Calculations on ordered Mg0.75Zn0.25O (space group #44) (+2% uniaxial strain along [100]) with RPBE yield a conduction-band effective mass of 0.32 mₑ.

With DFT (r2SCAN), we obtain for a 2D sheet of Se2Sn a conduction-band effective mass of 0.33 mₑ.

Calculations on Ge3N8SiSn2 (space group #6) with DFT (PBE) yield a conduction-band effective mass of 0.22 mₑ.

Calculations on CdGa2GeN4 (space group #82) (+0.75% biaxial strain in the (001) plane) with DFT (PBEsol) yield a conduction-band effective mass of 0.12 mₑ.

With DFT (PBE), we obtain for O3PbSi (space group #221) (+1.6% biaxial strain in the (111) plane) a conduction-band effective mass of 0.26 mₑ.

Calculations on AlCu2GaSe4 (space group #82) (+1.5% uniaxial strain along [100]) with DFT (PBE) yield a conduction-band effective mass of 0.08 mₑ.

With DFT (PBE), we obtain for In2N5Sc2Y (space group #71) (-2% biaxial strain in the (100) plane) a conduction-band effective mass of 0.60 mₑ.

Calculations on O6V2Zn (space group #12) with DFT (PBE) (remark: doubtful) yield a conduction-band effective mass of 2.81 mₑ.